Computed values

* hydroxylated (-111) face of monoclinic-phase HfO<sub>2</sub> bearing 2.3 terminal and 2.3 bridging OH groups per square nanometer, surface Hf atom (bonded to 6 O, and to I of the adsorbate; 1.8 Å below the adsorbate-free surface's top heavy atom; one of 3 alike) beside reacted HfI4 (split into HfI3 (on Hf and O) and I (on Hf)), coverage 0.76 per nm²: HSE06 ΔSCF on r2SCAN+rVV10 geometries (remark: its lab check passed, but had no case like this; its calibration, in a metal, may not carry over; other products may be lower; less sure for a transition metal in a compound) core-level Hf 4f7/2 binding energy (from the vacuum level of the adsorbate-free surface, calibrated to one measured line) 21.40 eV